First-principles data

| Crystal | Symmetry | Method | Result | measured |
|---|---|---|---|---|
| PbSnO$_4$ | Cmmm | r2SCAN + spin-orbit coupling | valence spin splitting 0.00 meV; valence spin splitting coefficient α 0.00 eV Å; conduction spin splitting 0.00 meV; conduction spin splitting coefficient α 0.00 eV Å | - |
| cubic Laves phase HfCr$_2$ | - | r²SCAN | formation energy 0.09 eV per atom | - |
| FeNiPt$_6$ | P4/mmm | r²SCAN | sizes of spin moments (with spin-orbit coupling, Fe) 3.51 μB; sizes of spin moments (with spin-orbit coupling, Ni) 0.87 μB; sizes of spin moments (with spin-orbit coupling, Pt) 0.30 μB; net spin moment (with spin-orbit coupling) 5.94 μB per formula unit | - |
| Ba$_3$Al$_2$MoO$_8$ | P$\bar{3}$m1 | r2SCAN+U | Curie Weiss temperature -20 K | - |
| HfFe$_4$P$_2$ | P4$_2$/mnm | r²SCAN | log moment slope with log volume 1.25; hydrostatic bulk modulus 159 GPa | - |
| KGe | I41/acd | r²SCAN | shear modulus 11.0 GPa; Young's modulus 27.3 GPa; Poisson ratio 0.24; density 2.97 g/cm³; hydrostatic bulk modulus 17.6 GPa; universal anisotropy index 0.03 | KGe (cubic, P-43n): density = 2.78 g/cm³ |
| ZnScInF$_6$ | P312 | r2SCAN + spin-orbit coupling | valence spin splitting 0.00 meV; conduction spin splitting 0.00 meV | - |
| MgPd$_2$Sb | P4/mmm | r²SCAN | resistivity times mean free path along worst axis 12.1 ×10⁻¹⁶ Ω m² | - |